We ran r²SCAN on Y<sub>6</sub>PdCu<sub>5</sub> [Cmmm] and found that its Y 4d projected DOS at the Fermi level (states/eV per Y atom) is 0.73, its Pd 4d projected DOS at the Fermi level (states/eV per Pd atom) is 0.16 and its Cu 3d projected DOS at the Fermi level (states/eV per Cu atom) is 0.10.